K2TiO2S (Cmcm)
functional: r²SCAN+rVV10
E_form: -2.40 eV/atom

Mn3Ni2MgO8 (Imm2)
functional: r²SCAN+U
E_form: -1.92 eV/atom

Sr3O5H4 (P-3m1)
functional: r²SCAN+rVV10
E_form: -2.14 eV/atom

InPdF5 (C2221)
functional: DFT-r2SCAN
E_form: -2.17 eV/atom